DFT results

Sr2TaO4 in I4/mmm; DFT (r2SCAN); volume: 15 Å³/atom
La8ZrTi7Sb8O48 in P312; hybrid DFT (HSE06); volume: 14 Å³/atom
Hf2Be2In in P4/mbm; DFT (r2SCAN); volume: 16 Å³/atom
Pd3Te4 in R-3m; r²SCAN+rVV10; volume: 23 Å³/atom
Sc16Ge15VO56 in R-3m; DFT (r2SCAN); volume: 10 Å³/atom
Sc5CO5 in C2/m; DFT (r2SCAN); volume: 12 Å³/atom
olivine-type Er2ZnS4; DFT (r2SCAN); volume: 23 Å³/atom
Bi7CuV8O32 in P1; DFT (r2SCAN); volume: 13 Å³/atom